DFT results

As$_2$SSe$_2$ (#12) / r²SCAN+D3(BJ) / CBM effective mass 0.17 m₀
C8H14O4 (P1), at 0.5 GPa / PBEsol+D3 (remark: doubtful) / CBM effective mass 5.93 m₀
Rb4WO5 (I4) / HSE06 hybrid DFT / CBM effective mass 0.58 m₀
Al$_3$Ca$_3$O$_{14}$Sn$_2$V (#150) / r2SCAN meta-GGA (remark: doubtful) / CBM effective mass 2.66 m₀
beta-Li$_3$N (#194) / HSE06 hybrid DFT / CBM effective mass 0.35 m₀
C$_7$H$_8$N$_4$S (#4), at 1 GPa / HSE06+D3 / CBM effective mass 5.18 m₀
Ruddlesden-Popper Sr2TiO4 (I4/mmm), +3% shear strain between [110] and [001] / r2SCAN meta-GGA (remark: doubtful) / CBM effective mass 0.65 m₀
BrF$_6$Na (#166) / HSE06 hybrid DFT (remark: doubtful) / CBM effective mass 2.62 m₀
Sr4As2ClBr (P-1) / DFT (PBEsol) / CBM effective mass 0.33 m₀
GaInS$_3$ (#160) / BEEF-vdW / CBM effective mass 0.32 m₀
AsBiLi$_6$ (#187) / DFT (PBEsol) (remark: doubtful: the gap is so narrow that the bands may be inverted) / CBM effective mass 0.28 m₀
Cd$_3$Cl$_3$Sb (#6) / r2SCAN meta-GGA / CBM effective mass 0.23 m₀
AlLiO$_2$ (#194), at 4 GPa / DFT (PBEsol) / CBM effective mass 0.48 m₀
Au$_2$BaO$_8$Sr (#1) / r2SCAN meta-GGA / CBM effective mass 1.22 m₀
GaS (#166), +2% biaxial strain in the (10-10) plane / r²SCAN+D3(BJ) (remark: doubtful) / CBM effective mass 0.52 m₀
Mg$_5$Se$_4$Te (#160) / r2SCAN meta-GGA / CBM effective mass 0.22 m₀